DFT results

formula & case & theory & remark & Gibbs energy barrier at 25 °C (largest rise from the reactants or any minimum reached first) [kJ/mol] \\
\hline
the aqueous cleavage of the Si-Ge bond of Si(GeH3)(OH)2-GeH3 (a cluster model of SiGe) by water (helped by NH3) & 3 further explicit waters, etchant at 1 mol/L, an alternative to the lowest path found, associative path & r²SCAN-D4/SMD//B3LYP-D4 & this method missed its lab check; ωB97M-V's barriers for Ge and SiGe are far above those from measured etch rates & 51.7 \\